DFT results

Calculations on Ca3Al2TiSi3O13F2 [P-1] with hybrid DFT (HSE06) yield a calculated direct gap Eg^dir of 4.92 eV and a calculated band gap including spin-orbit coupling of 4.89 eV.

Calculations on ordered Hf0.5Ti0.5CuSi2 [P4mm] with DFT (r2SCAN) yield a Cu–Si nearest-neighbor distance of 2.38 Å, a shortest Si–Si distance of 2.56 Å, a Ti–Si nearest-neighbor distance of 2.64 Å and a Hf–Si nearest-neighbor distance of 2.71 Å.